DFT results

K2Al2Sb2O7 in P-3m1
functional: r2SCAN+rVV10
net magnetic moment μ: 0.0 Bohr magnetons per atom

KTi2TaS6 in P-31m
functional: r2SCAN+rVV10
net magnetic moment μ: 0.0 Bohr magnetons per atom

K3PtGe4 in Pmmn
functional: r2SCAN+rVV10
net magnetic moment μ: 0.0 Bohr magnetons per atom

Tl2PbMo2O8 in R-3m
functional: r2SCAN
net magnetic moment μ: 0.0 Bohr magnetons per atom

magnesium imide in P4/nmm
functional: rev-vdW-DF2
net magnetic moment μ: 0.0 Bohr magnetons per atom

NaInSi2O6 in C2/c
functional: r2SCAN+rVV10
net magnetic moment μ: 0.0 Bohr magnetons per atom

Y4Ir4B7 in P1
functional: r2SCAN
net magnetic moment μ: 0.0 Bohr magnetons per atom

HgSiF6 in R-3
functional: r2SCAN
net magnetic moment μ: 0.0 Bohr magnetons per atom

LiMgAlH6 in P321
functional: r2SCAN
net magnetic moment μ: 0.0 Bohr magnetons per atom

NaMgAs in P63mc
functional: r2SCAN+rVV10
net magnetic moment μ: 0.0 Bohr magnetons per atom

magnesium azide in C2/m
functional: r2SCAN+rVV10
net magnetic moment μ: 0.0 Bohr magnetons per atom

RbNa2TaS4 in I-42m
functional: r2SCAN
net magnetic moment μ: 0.0 Bohr magnetons per atom